Simulation summary

HfNbSeSTe2 (P1) | r2SCAN+D3(BJ) | ΔE_mix vs. Cm HfNbSe2Te2 and Cm HfNbS2Te2 1.556 meV/atom
Hf2Nb2Se3STe4 (P1) | r2SCAN+D3(BJ) | ΔE_mix vs. Cm HfNbSe2Te2 and Cm HfNbS2Te2 4.064 meV/atom
Hf2Nb2SeS3Te4 (P1, #1) | HSE06+D3(BJ) (remark: doubtful: it includes the strain energy of another functional's geometry) | ΔE_mix vs. Cm HfNbSe2Te2 and Cm HfNbS2Te2 6.117 meV/atom